First-principles data

We ran r2SCAN meta-GGA on Mn<sub>2</sub>W<sub>2</sub>O<sub>9</sub> (C2/c) and found that its bulk elastic modulus is 88 GPa. When BiMoO<sub>4</sub> (Pna2<sub>1</sub>) is calculated with r2SCAN+U, the bulk elastic modulus is 88 GPa. When YFeIr (Cmcm) is calculated with r2SCAN meta-GGA, the bulk elastic modulus is 146 GPa. When Hf<sub>3</sub>W<sub>3</sub>Tc<sub>3</sub>Zn (P4mm) is calculated with r2SCAN meta-GGA, the bulk elastic modulus is 206 GPa. When SrCr4N4 (I4/m) is calculated with r2SCAN meta-GGA, the bulk elastic modulus is 162 GPa. When Lu<sub>2</sub>MoFe<sub>3</sub> (R-3m) is calculated with DFT (PBEsol), the bulk elastic modulus is 142 GPa. We ran r2SCAN+U on ScMoO2 (C2/c) and found that its bulk elastic modulus is 141 GPa. When TiMo<sub>4</sub>Fe<sub>3</sub> (R-3m) is calculated with r2SCAN meta-GGA, the bulk elastic modulus is 198 GPa. When Ba<sub>4</sub>SnC<sub>3</sub> (C2/m) is calculated with r2SCAN meta-GGA, the bulk elastic modulus is 33 GPa. We ran r2SCAN meta-GGA on RuIr<sub>11</sub> (P-1) and found that its bulk elastic modulus is 376 GPa. We ran r2SCAN meta-GGA on TaCo<sub>3</sub>B<sub>2</sub> (P6<sub>3</sub>/mmc) and found that its bulk elastic modulus is 297 GPa. When ZnGa2GeP4 (I-4) is calculated with r2SCAN meta-GGA, the bulk elastic modulus is 86 GPa. We ran r2SCAN meta-GGA on Mo4Co4Si7 (I4/mmm) (no spin) and found that its bulk elastic modulus is 247 GPa. We ran r2SCAN+U on Cd<sub>2</sub>NiO<sub>3</sub> (P-3m1) and found that its bulk elastic modulus is 166 GPa. We ran r2SCAN meta-GGA on IrO<sub>3</sub> (Fd-3m) and found that its bulk elastic modulus is 128 GPa. We ran r2SCAN meta-GGA on Co8Ni3 (C2/m) and found that its bulk elastic modulus is 220 GPa. We ran r2SCAN meta-GGA on LiTi(CN2)2 (Pbcn) and found that its bulk elastic modulus is 88 GPa. When V<sub>2</sub>ReMn (Fm-3m) is calculated with r2SCAN meta-GGA, the bulk elastic modulus is 163 GPa. When Sc7HfO4N4 (P4/mmm) is calculated with DFT (PBEsol), the bulk elastic modulus is 216 GPa. When Ti<sub>2</sub>Fe<sub>3</sub>Si (P6<sub>3</sub>/mmc) is calculated with DFT (PBEsol), the bulk elastic modulus is 203 GPa. We ran r2SCAN+rVV10 on CuPdP<sub>2</sub>O<sub>7</sub> (Cc) and found that its bulk elastic modulus is 90 GPa. When Ni<sub>2</sub>CoSe<sub>6</sub> (Pbca) is calculated with r2SCAN meta-GGA, the bulk elastic modulus is 81 GPa. We ran r2SCAN meta-GGA on MnFe4N5 (I4/m) and found that its bulk elastic modulus is 173 GPa. We ran DFT (PBEsol) on Fe<sub>11</sub>Ni<sub>9</sub>Si<sub>12</sub> (Amm2) and found that its bulk elastic modulus is 204 GPa.